Ti₂HfN₂ (Immm, orthorhombic) by DFT-r2SCAN → cell volume per atom 12 Å³ per atom
tetragonal LaOCl(001) grown on cubic CsAu(110) by r2SCAN+rVV10 with HSE06 band edges → VBM of LaOCl relative to CsAu -3.79 eV, CBM of LaOCl relative to CsAu 0.740 eV